r2SCAN gives Si3P2 (C2/m) an energy above the convex hull of competing phases of 38 meV/atom.
r2SCAN predicts that PbF2 (P6_3mc, hexagonal) has an energy above the convex hull of competing phases of 50 meV/atom.